Calculated properties

* ScGaBi2O6 (space group R3, No. 146): r2SCANh (remark: doubtful: it includes the strain energy of another functional's geometry) enthalpy of mixing ΔH_mix from the R3c end members ScBiO3 and GaBiO3 1.536 meV per atom